[r²SCAN] gallium zinc oxide (amorphous, 5 Ga per 1 Zn), O atom (bonded to 3 Ga; 2.77 Å from the defect) at interstitial H (charge -1; as H on metal; nearest metals Ga at 1.7 Å, Ga at 2.0 Å, Ga at 2.2 Å, Ga at 2.7 Å and Ga at 2.9 Å) (remark: such values missed their lab check; a learned potential made the glass; usually not the lowest form at this charge): oxygen-17 quadrupolar coupling C_Q = 6.22 MHz, ηQ = 0.27
[DFT-LDA] zinc- and niobium-codoped wurtzite GaN, with 4.17% and 2.08% of cation sites occupied, respectively, stress-free, one quasi-random Ga45Zn2NbN48 cell, single domain (remark: the same calculation in r2SCAN+rVV10 missed its lab check): d33 = 3.0 pm/V, d31 = -1.6 pm/V, d15 = -3.4 pm/V, d33,f of a substrate-clamped film along the c axis = 2.20 pm/V
[ωB97M(2)//PBE0-D3(BJ)] gas-phase reaction SnH3(NEtMe) → SnH3 + NEtMe (remark: not checked against measurements): bond dissociation energy at 298 K (as an enthalpy) = 256.8 kJ/mol
[r2SCAN with HSE06 band edges] CuAu-ordered AlAs₂Ga, gold replacing gallium (Au_Ga), an ordered alloy (remark: spin-orbit coupling matters here, and is left out; less sure for a partly filled d or f shell): trap level Et − Ev (−1/0) = 0.61 eV, trap depth Ec − Et (−1/0) = 1.24 eV, trap level Et − Ev (−2/−1) = 1.04 eV, trap depth Ec − Et (−2/−1) = 0.80 eV